{"formula": "TiRuIrGa", "sg": "F-43m", "case": "300 K", "xc": "r²SCAN", "lattice thermal conductivity [W/(m K)]": 17, "isotopically pure lattice thermal conductivity [W/(m K)]": 18, "lattice thermal conductivity in 100 nm grains [W/(m K)]": 11, "lattice thermal diffusivity [mm²/s]": 6.1, "isochoric heat capacity [MJ/(m³ K)]": 2.73, "heat capacity weighted anharmonic linewidth percent of frequency": 0.39}
{"formula": "La2Be2GeO7", "sg": "P-421m", "case": "600 K", "xc": "r²SCAN", "cubic forces at classical thermal displacements percent of harmonic": 22, "four phonon percent of heat carrying phonons scattering": 8, "tunnelling percent of conductivity": 18}
{"formula": "CaLaAlO4", "sg": "I4mm", "xc": "r²SCAN", "strongest Raman line [cm-1]": 290, "strongest Raman line percent of area": 20, "strongest Raman line efficiency [×10⁻⁹ per cm per sr]": 15, "total Raman efficiency [×10⁻⁹ per cm per sr]": 72, "mean electronic permittivity": 3.98}
{"formula": "RbAu(SO4)2", "sg": "P-1", "case": "positive charge carriers (holes)", "xc": "HSE06 + spin-orbit coupling", "highest power factor over relaxation time (300 K) [×10¹⁰ W/(m K² s)]": 7.0, "highest power factor over relaxation time (600 K) [×10¹⁰ W/(m K² s)]": 12, "highest power factor over relaxation time (900 K) [×10¹⁰ W/(m K² s)]": 14}
{"formula": "ZrTiN", "sg": "Pmmn", "xc": "r²SCAN", "electron phonon coupling lambda": 0.58, "three lowest branches share of lambda [%]": 32, "superconducting temperature [K]": 3.3, "superconducting temperature anisotropic [K]": 3.9, "superconducting temperature by McMillan's formula [K]": 3.7, "superconducting temperature by Allen and Dynes formula [K]": 3.8}
{"formula": "LiSrSbS3", "sg": "P21/c", "case": "electrons", "xc": "r2SCAN + spin-orbit coupling", "Seebeck coefficient at 900 K (doping 1e+18 per cm³) [μV/K]": -572, "Seebeck coefficient at 900 K (doping 1e+19 per cm³) [μV/K]": -375, "Seebeck coefficient at 900 K (doping 1e+20 per cm³) [μV/K]": -192, "Seebeck coefficient at 900 K (doping 1e+21 per cm³) [μV/K]": -69}
{"formula": "Heusler ScCu2Al", "xc": "r²SCAN", "plasma energy [eV]": 5.2, "root mean square Fermi speed [×10⁶ m/s]": 0.64, "coupling weighted logarithmic mean phonon energy [meV]": 15, "coupling weighted root mean square phonon energy [meV]": 21, "lambda times mean square phonon energy [meV²]": 130, "phonon energy below which half of lambda lies [meV]": 13}
{"formula": "TiMnIrSi", "sg": "F-43m", "xc": "r²SCAN", "mean phonon frequency (Ti) [cm-1]": 293, "mean phonon frequency (Mn) [cm-1]": 254, "mean phonon frequency (Ir) [cm-1]": 148, "mean phonon frequency (Si) [cm-1]": 309}